DFT results

We ran r²SCAN+rVV10 on Be in place of Al at the 180° domain wall on (11-20) in wurtzite AlN (the armchair inversion boundary, charge -1, one defect per 107 Å² of wall) and found that its smallest Be bond length, most stable domain-wall configuration is 1.78 Å, its Bader partial charge of the beryllium atom at its most favorable site at the domain wall is 1.73 e, its smallest Be bond length, lower-energy domain is 1.82 Å and its Bader charge on Be in the energetically favored domain is 1.73 e.